Formula & Space group & Case & Method & Result \\
\hline
SrSnO$_3$ & Pm$\bar{3}$m, #221 & on the lattice of SrRuO3 & PBEsol & nearest-neighbor distance averaged over all atoms 2.116 Å; mean Sn-site bond distance (CN = 6) 1.954 Å \\
HfPtSi$_2$ & Pmmm, #47 & on the lattice of TiPtSi2 & PBEsol & nearest-neighbor distance averaged over all atoms 2.599 Å; mean Hf-site bond distance (CN = 12) 2.712 Å \\
Ga$_4$Al$_4$P$_7$As & P3m1, #156 & +1% uniaxial strain along [0001], other dimensions held & PBEsol & nearest-neighbor distance averaged over all atoms 2.374 Å; minimum first-shell distance around P 2.370 Å; longest P–X distance (X = first-shell neighbor) 2.393 Å \\
ZrTi$_3$Si$_4$ & Pm, #6 & +1% biaxial strain in the (001) plane, other dimensions held & r²SCAN & nearest-neighbor distance averaged over all atoms 2.525 Å; minimum first-shell distance around Ti 2.583 Å; longest Ti–X distance (X = first-shell neighbor) 2.858 Å \\
InSc$_3$Al$_2$N$_6$ & Cm, #8 & on the lattice of InGa3Al2N6 & PBEsol & nearest-neighbor distance averaged over all atoms 1.930 Å; mean Sc-site bond distance (CN = 4) 2.017 Å \\
NbMoO$_4$ & - & two-dimensional (2D) nanosheet, +3.6% biaxial strain in its plane & PBEsol & nearest-neighbor distance averaged over all atoms 2.062 Å; distance between the outermost atomic planes 2.329 Å; minimum first-shell distance around Nb 2.077 Å; longest Nb–X distance (X = first-shell neighbor) 2.106 Å \\
PbTiBr$_6$ & - & two-dimensional (2D) nanosheet, +3.2% uniaxial strain along a shortest lattice vector, other dimensions held & LDA & nearest-neighbor distance averaged over all atoms 2.543 Å; distance between the outermost atomic planes 2.962 Å; minimum first-shell distance around Ti 2.484 Å; longest Ti–X distance (X = first-shell neighbor) 2.496 Å \\
WSeTe & - & two-dimensional (2D) nanosheet, +1.2% biaxial strain in its plane & r²SCAN & nearest-neighbor distance averaged over all atoms 2.604 Å; distance between the outermost atomic planes 3.720 Å; minimum first-shell distance around W 2.541 Å; longest W–X distance (X = first-shell neighbor) 2.733 Å \\
CoP$_3$ & Im$\bar{3}$, #204 & +1.5% biaxial strain in the (111) plane, other dimensions held & PBE & nearest-neighbor distance averaged over all atoms 2.240 Å; minimum first-shell distance around Co 2.235 Å; longest Co–X distance (X = first-shell neighbor) 2.252 Å \\
SnSeTe & - & two-dimensional (2D) nanosheet & PBEsol & nearest-neighbor distance averaged over all atoms 2.837 Å; distance between the outermost atomic planes 3.945 Å; lattice parameter a 3.708 Å; unit-cell edge length b 6.747 Å; mean Sn-site bond distance (CN = 6) 2.877 Å \\
B1 InN & - & on the lattice of HfN & PBE & nearest-neighbor distance averaged over all atoms 2.267 Å; mean In-site bond distance (CN = 6) 2.267 Å \\
marcasite-type FeP$_2$ & - & +4.5% biaxial strain in the (001) plane, other dimensions held & PBEsol & nearest-neighbor distance averaged over all atoms 2.289 Å; minimum first-shell distance around Fe 2.289 Å; longest Fe–X distance (X = first-shell neighbor) 2.323 Å \\
Li2TaNbO6 & R3 & +4.5% uniaxial strain along [1-100], other dimensions held & PBEsol & nearest-neighbor distance averaged over all atoms 1.939 Å; minimum first-shell distance around Li 2.073 Å; longest Li–X distance (X = first-shell neighbor) 2.359 Å \\
MoO$_3$ & - & two-dimensional (2D) nanosheet, +0.75% biaxial strain in its plane & PBEsol & nearest-neighbor distance averaged over all atoms 1.762 Å; distance between the outermost atomic planes 6.224 Å; minimum first-shell distance around Mo 1.673 Å \\
In$_2$GaAlO$_6$ & Cm, #8 & -3.6% biaxial strain in the (100) plane, other dimensions held & r²SCAN & nearest-neighbor distance averaged over all atoms 1.887 Å; minimum first-shell distance around Al 1.724 Å; longest Al–X distance (X = first-shell neighbor) 1.817 Å \\
Zr$_3$GeO$_8$ & Cmmm, #65 & on the lattice of Sn3GeO8 & PBE & nearest-neighbor distance averaged over all atoms 1.987 Å; mean Zr-site bond distance (CN = 6) 2.092 Å \\
Bi2SeTe2 & - & sheet, +1% uniaxial strain in its plane, at right angles to a shortest lattice vector & PBE & nearest-neighbor distance averaged over all atoms 3.046 Å; distance between the outermost atomic planes 7.409 Å; minimum first-shell distance around Bi 2.904 Å; longest Bi–X distance (X = first-shell neighbor) 3.283 Å; in-plane transverse strain -0.275 % \\
Nb$_3$VSe$_8$ & P3m1, #156 & +3.38% shear strain between [0001] and [1-100] & PBE+D3(BJ) & nearest-neighbor distance averaged over all atoms 2.561 Å; minimum first-shell distance around Se 2.488 Å; longest Se–X distance (X = first-shell neighbor) 2.595 Å \\
InAlO$_3$ & I4/mcm, #140 & on the lattice of YAlO3 & PBE & nearest-neighbor distance averaged over all atoms 1.978 Å; mean In-site bond distance (CN = 8) 2.450 Å \\
RuNbO$_4$ & Cmmm, #65 & +4.5% shear strain between [100] and [001] & PBE & nearest-neighbor distance averaged over all atoms 2.011 Å; minimum first-shell distance around Nb 2.007 Å; longest Nb–X distance (X = first-shell neighbor) 2.017 Å \\
TiNbCo4 & F-43m & +3.6% biaxial strain in the (111) plane, other dimensions held & PBEsol & nearest-neighbor distance averaged over all atoms 2.486 Å; minimum first-shell distance around Nb 2.760 Å; longest Nb–X distance (X = first-shell neighbor) 2.943 Å \\
cubic LaAlO3 & Pm-3m & -3% uniaxial strain along [001], other dimensions held & PBEsol & nearest-neighbor distance averaged over all atoms 2.009 Å; minimum first-shell distance around La 2.624 Å; longest La–X distance (X = first-shell neighbor) 2.664 Å \\
orthorhombic PtSi & Pnma, #62 & +2% uniaxial strain along [010], other dimensions held & PBEsol & nearest-neighbor distance averaged over all atoms 2.423 Å; minimum first-shell distance around Pt 2.423 Å; longest Pt–X distance (X = first-shell neighbor) 2.926 Å \\
WMo$_3$Te$_8$ & Pm, #6 & +1% uniaxial strain along [010], other dimensions held & PBE+D3(BJ) & nearest-neighbor distance averaged over all atoms 2.737 Å; minimum first-shell distance around Mo 2.700 Å; longest Mo–X distance (X = first-shell neighbor) 2.884 Å \\